Calculated properties

Calculations on tetragonal ordered Ba₀.₅Sr₀.₅In [P4/mmm, no. 123] with r²SCAN yield a mean atoms-in-molecules (AIM) charge on Ba of 1.13 e, a mean atoms-in-molecules (AIM) charge on Sr of 1.28 e and a mean atoms-in-molecules (AIM) charge on In of -1.20 e.

Calculations on YCrF6 [Fm-3m] with r2SCAN+U yield an electron band mass of 2.20 m₀.

With r²SCAN, we obtain for tetragonal Cu₅MnGe₂ [P4/mmm, no. 123] an average Bader volume per Mn atom of 11.2 Å^3, an average Bader volume per Cu atom of 11.9 Å^3 and an average Bader volume per Ge atom of 15.6 Å^3.

Calculations on orthorhombic NiBaC₂ [Amm2, no. 38] with r²SCAN yield a mean atoms-in-molecules (AIM) charge on Ba of 1.34 e, a mean atoms-in-molecules (AIM) charge on Ni of 0.22 e and a mean atoms-in-molecules (AIM) charge on C of -0.78 e.

With r2SCAN+rVV10, we obtain for monoclinic SnY₆Ge₂Te₃ [C2/m, no. 12] an unscreened plasma energy of the conduction electrons of 1.72 eV, a smallest eigenvalue of the unscreened plasma frequency tensor of 1.62 eV, a lowest-energy plasmon of 15.10 eV, a fraction of incident sunlight absorbed by an opaque specimen of 61 %, a visible transmittance T_vis at a film thickness of 10 nm of 40 % and a spectral width of the indefinite-permittivity range of 0.00 eV.

Calculations on tetragonal ordered CaCu₂Sn₀.₅Ge₁.₅ [P4̄m2, no. 115] with r²SCAN yield a formation energy of -0.35 eV/atom.

With r2SCAN+U, we obtain for triclinic BaCu₂P₂O₈ [P1̄, no. 2] a 5p orbital population per Ba atom (occupied states) of 6.0, a band center ε_5p − E_VBM of occupied Ba states of -10.42 eV, a 3d orbital population per Cu atom (occupied states) of 9.2, a band center ε_3d − E_VBM of occupied Cu states of -3.04 eV, a 3p orbital population per P atom (occupied states) of 1.0 and a band center ε_3p − E_VBM of occupied P states of -5.07 eV.

Calculations on rhombohedral VNp₃K₄S₈ [R3̄m, no. 166] with r2SCAN+rVV10 yield a mean atomic volume of 25.2 Å³/atom.

Calculations on tetragonal NbYSi [P4/nmm, no. 129] with r²SCAN yield an average interband ε₂ between 800 and 2500 nm of 18.

With r²SCAN, we obtain for monoclinic ZrCu₂Se₂S [C2/m, no. 12] a mean atomic volume of 20.8 Å³/atom.

With r2SCAN+rVV10, we obtain for Ba2InNpS6 [P21/c] a principal EFG component V_zz at the Ba site of -4.09 ×10²¹ V/m², a barium electric field gradient (EFG) asymmetry parameter of 0.85, an abs(C_Q) for Ba of 23.4 MHz, a highest NQR transition frequency for Ba of 13.0 MHz, a principal EFG component V_zz at the In site of 1.92 ×10²¹ V/m² and an indium electric field gradient (EFG) asymmetry parameter of 0.36.

Calculations on Rb3U3TiS8 [R-3m] with r2SCAN+rVV10 yield a formation energy of -1.73 eV/atom.

With HSE, we obtain for monoclinic Y₂SmLi₃Se₆ [C2/m, no. 12] (remark: 4f levels left out) a calculated E_g (direct) of 2.90 eV.

Calculations on orthorhombic Pt₂Ca₂As [Immm, no. 71] with r²SCAN yield an unscreened plasma energy of the conduction electrons of 4.02 eV, a smallest eigenvalue of the unscreened plasma frequency tensor of 0.47 eV, a lowest-energy plasmon of 11.97 eV, a −ε_1/ε_2 at 633 nm of 0.11, a fraction of incident sunlight absorbed by an opaque specimen of 49 % and a visible transmittance T_vis at a film thickness of 10 nm of 38 %.

Calculations on tetragonal Pt₉FeZr₂ [P4/mmm, no. 123] with r²SCAN yield a N_4d(E_F) of Zr in states/(eV·Zr atom) of 0.077, a N_3d(E_F) of Fe in states/(eV·Fe atom) of 0.29 and a N_5d(E_F) of Pt in states/(eV·Pt atom) of 0.38.

With HSE, we obtain for MgCrP2O7 [C2] a largest absolute integrated magnetization in any Cr atomic sphere of 3.22 μB.